DFT results

Compound	Space group	Theory	Result
NaErCl4	P2/c	r²SCAN+rVV10	average on-site force constant of Na 37 N/m; average on-site force constant of Er 177 N/m; average on-site force constant of Cl 68 N/m
orthorhombic O6SSr3	Cmc21, orthorhombic	r2SCAN	average on-site force constant of Sr 139 N/m; average on-site force constant of S 1190 N/m; average on-site force constant of O 271 N/m